Computed values

Au2Ni3B2 (space group C2/m) by PET-OMat-S (machine-learned potential) → bulk modulus 182 GPa
Ti4HfSiN2 (space group P-6m2) by PET-OMat-S (machine-learned potential) → bulk modulus 151 GPa
HfZrGe2O8 (space group P-42m) by DFT (LDA) → mean electron mass 0.27 electron masses
AgI4 (space group C2/m) by LAK (remark: doubtful: it includes the strain energy of another functional's geometry) → energy of formation -0.29 eV per atom
TlNbF8 (space group Amm2), with the lattice vectors of ScNbF8 by DD-r2SCANH → calculated smallest direct gap 6.769 eV
La5Ag2Sn (space group I4/mcm) by DFT-PBEsol → energy of formation -0.35 eV per atom
monoclinic Ba2BiTaO6 by DFT-r2SCAN → energy of formation -2.81 eV per atom
TaAg3 (space group I4/mmm), with the lattice vectors of TaPd3 by EAM (force field) → elastic constant C11 216.7 GPa, elastic constant C12 257.4 GPa, elastic constant C13 171.5 GPa, elastic constant C33 225.5 GPa, elastic constant C44 78.03 GPa